Simulation summary

crystal & case & method & remark & initial-state O 1s core-level shift (CLS) from the mean O binding energy in the defect-free film [eV] & change in the atom's initial-state O 1s binding energy on introducing the defect [eV] \\
\hline
a-InGaZnO$_{4}$ & O atom (bonded to 1 In, 2 Ga and 1 Zn; 2.88 Å from the defect) at an O vacancy holding one H (charge +1; as H on metal; the missing O was bonded to 1 In, 1 Ga and 2 Zn; nearest metals Zn at 2.1 Å, Ga at 2.1 Å, In at 2.1 Å, Zn at 2.3 Å and Zn at 3.3 Å) & r2SCAN meta-GGA & not checked against measurements; a learned potential made the glass; without the cell's charged background, about 0.2 eV higher per unit of positive charge; with the core hole its sign may differ & 0.37 & -0.04 \\